Computed values

C₅H₁₀N₂NiO₈ [P1̄], under an applied pressure of 2 GPa by r²SCAN+rVV10 -> longest Ni bond length in the first coordination shell 2.097 Å, relative volume change -6.752 %
Ni5Sn [Cmmm] by DFT-r2SCAN -> longest Ni bond length in the first coordination shell 2.610 Å
Ti2Ni2SiGe [P21/m], at 4 GPa by DFT-r2SCAN -> longest Ni bond length in the first coordination shell 2.961 Å, relative volume change -2.120 %
Zr₂PtNiSi₄ [Pm], (100) plane strained biaxially by +1.5% by DFT-r2SCAN -> longest Ni bond length in the first coordination shell 2.520 Å, (100) out-of-plane strain -1.355 %
Ca8Ni3Pt [Pm], -1.6% uniaxial strain along [001] by DFT-r2SCAN -> longest Ni bond length in the first coordination shell 2.539 Å, mean lateral strain ε_lat 0.364 %
Ru₂Co₃Ni [Pm], under an applied pressure of 3 GPa by DFT-r2SCAN -> longest Ni bond length in the first coordination shell 2.623 Å, relative volume change -1.195 %
Mn5FePt2Ni8 [P-1], -3% biaxial strain in the (001) plane by DFT-PBEsol (remark: doubtful) -> longest Ni bond length in the first coordination shell 2.726 Å, (001) out-of-plane strain 1.496 %
Zr3NiO [Cmcm], +2.25% biaxial strain in the (010) plane by DFT-r2SCAN -> longest Ni bond length in the first coordination shell 2.679 Å, (010) out-of-plane strain -1.754 %
C₁₀H₂₄N₂NiO₆ [C2] by r²SCAN+rVV10 -> longest Ni bond length in the first coordination shell 2.067 Å
IrCo₃Ni [Imm2], (010) plane strained biaxially by -1% by DFT-PBEsol -> longest Ni bond length in the first coordination shell 2.528 Å, (010) out-of-plane strain 1.067 %
Zr₂IrNiGe₄ [Pm], +1.5% uniaxial strain parallel to [001] by DFT-r2SCAN -> longest Ni bond length in the first coordination shell 2.463 Å, mean lateral strain ε_lat -0.606 %
Pt2Mo-type VNi₂ [Immm], (001) plane strained biaxially by +1.2% by DFT-r2SCAN -> longest Ni bond length in the first coordination shell 2.533 Å, (001) out-of-plane strain -0.828 %
Ti3Co2Ni [C2/c], -2.25% uniaxial strain along [001] by DFT-r2SCAN -> longest Ni bond length in the first coordination shell 2.959 Å, mean lateral strain ε_lat 0.779 %
orthorhombic NiGe [Pnma], -0.5% uniaxial strain along [001] by DFT-r2SCAN -> longest Ni bond length in the first coordination shell 2.804 Å, mean lateral strain ε_lat 0.145 %
Fe₂PtNi₅ [Cmmm] by DFT-PBEsol -> longest Ni bond length in the first coordination shell 2.618 Å
CoNi₇B₄ [Amm2], +1% uniaxial strain parallel to [001] by DFT-PBEsol -> longest Ni bond length in the first coordination shell 2.688 Å, mean lateral strain ε_lat -0.298 %
Fe₅CoNi [Cm], (100) plane strained biaxially by -3% by DFT-r2SCAN -> longest Ni bond length in the first coordination shell 2.998 Å, (100) out-of-plane strain 3.366 %
NiCuAl [Imma], under an applied pressure of 4.5 GPa by DFT-r2SCAN -> longest Ni bond length in the first coordination shell 2.393 Å, relative volume change -2.526 %
MoCo₂NiSi₅ [Cm], +0.5% uniaxial strain parallel to [001] by DFT-r2SCAN -> longest Ni bond length in the first coordination shell 2.409 Å, mean lateral strain ε_lat -0.148 %
Sc₂HfNiCu₂Al₃ [Amm2], (001) plane strained biaxially by +3.6% by DFT-r2SCAN -> longest Ni bond length in the first coordination shell 2.827 Å, (001) out-of-plane strain -3.140 %
TiWNiAl₅ [P2], +3% uniaxial strain parallel to [010] by DFT-r2SCAN -> longest Ni bond length in the first coordination shell 2.889 Å, mean lateral strain ε_lat -0.494 %
ordered Mo₀.₅W₂.₅Ir₂Ni [Cm], (001) plane strained biaxially by -1.2% by DFT-r2SCAN -> longest Ni bond length in the first coordination shell 2.802 Å, (001) out-of-plane strain 1.366 %
Fe4PtNi [Cmmm] by DFT-PBEsol -> longest Ni bond length in the first coordination shell 2.590 Å
Ti₂Pd₃NiGe₃ [Amm2], (001) plane strained biaxially by -1.5% by DFT-r2SCAN -> longest Ni bond length in the first coordination shell 2.506 Å, (001) out-of-plane strain 1.509 %
Ni₃AgSn₂Sb [Cm], (100) plane strained biaxially by -1.5% by DFT-r2SCAN -> longest Ni bond length in the first coordination shell 2.842 Å, (100) out-of-plane strain 1.970 %
ZrNiGe [Pnma], +3% uniaxial strain parallel to [100] by DFT-r2SCAN -> longest Ni bond length in the first coordination shell 3.181 Å, mean lateral strain ε_lat -0.737 %
Ti₄CoNiAl₅ [Pm], (010) plane strained biaxially by -3% by DFT-r2SCAN -> longest Ni bond length in the first coordination shell 2.548 Å, (010) out-of-plane strain 2.708 %
Ni₃Ag₂In [C2], under an applied pressure of 10 GPa by DFT-r2SCAN -> longest Ni bond length in the first coordination shell 2.946 Å, relative volume change -5.838 %
Ni₂Pd₄Ge₃ [Amm2], (001) plane strained biaxially by +1% by DFT-r2SCAN -> longest Ni bond length in the first coordination shell 3.202 Å
VNi₅ [Cmmm], -1.5% uniaxial strain parallel to [001] by DFT-r2SCAN -> longest Ni bond length in the first coordination shell 2.529 Å, mean lateral strain ε_lat 0.580 %
Co₂PtNi [Amm2], (100) plane strained biaxially by -4.5% by DFT-PBEsol -> longest Ni bond length in the first coordination shell 2.562 Å
PdCo₂Pt₅Ni₂ [P2/m], -2% uniaxial strain parallel to [100] by DFT-r2SCAN -> longest Ni bond length in the first coordination shell 2.800 Å, mean lateral strain ε_lat 0.582 %